At the r2SCAN+D3(BJ)-ATM level, cubic perovskite cesium tantalate (remark: doubtful) shows a lowest q = 0 optical phonon frequency ν<sub>opt</sub> (minus sign if imaginary) of -267.9 cm-1.